DFT results

We ran GLLB-SC on Y2C3N6 (C2/m) (-4.5% biaxial strain in the (001) plane, other dimensions held) and found that its computed lowest direct band-gap energy E<sub>dir</sub> is 4.861 eV.